First-principles data

[PBE] PtRuMn6N2 in P4/mmm, biaxial ε∥ = +0.75%, (001) plane (remark: doubtful): net magnetic moment = 1.14 μB/atom
[r2SCAN] NiCO3 in R-3c, +1% uniaxial strain along [11-20]: net magnetic moment = 0.00 μB/atom
[PBE+U] Mn3Lu2Sb3O14 in C2/m: net magnetic moment = 0.64 μB/atom
[r2SCAN] MoTiN2 in P-3m1: net magnetic moment = 0.11 μB/atom
[PBEsol] Ni3Co3FeMn in P-4m2: net magnetic moment = 1.46 μB/atom
[PBE] V2InAgO6 in P4/mmm, at a pressure of 16 GPa: net magnetic moment = 0.01 μB/atom
[rSCAN] MnIrO4 in Cmmm (remark: not the ground state; doubtful): net magnetic moment = 0.35 μB/atom
[r2SCAN+rVV10] MnFe2Co4Ni5 in Pmmm, +2.4% uniaxial strain along [001]: net magnetic moment = 1.61 μB/atom
[AM05] HgMnSSe in R3m, on the lattice of CdMnSSe: net magnetic moment = 1.03 μB/atom
[PBE] NbW2VS8 in Pmm2, ε_[100] = +2%, uniaxial: net magnetic moment = 0.12 μB/atom
[r2SCAN] Mn3P2O10 in P21/c: net magnetic moment = 0.73 μB/atom
[LDA] NiFeB in Ima2, ε_[010] = +1.2%, uniaxial: net magnetic moment = 0.77 μB/atom
[PBEsol] Y2MnCoO6 in P-6m2, +1% biaxial strain in the (11-20) plane (remark: not the ground state): net magnetic moment = 0.56 μB/atom
[PBE] Ni6PtCa3B2 in R-3m: net magnetic moment = 0.00 μB/atom
[vdW-DF-cx] MnAl (manganese aluminum) in Pm-3m: net magnetic moment = 0.91 μB/atom
[r2SCAN] CuCo4Ni3 in P-4m2: net magnetic moment = 1.14 μB/atom